DFT results

ScVRu2 [P4/mmm] by RPA on RPBE's orbitals, for r²SCAN's lowest face -> surface energy by the RPA 2.49 J/m²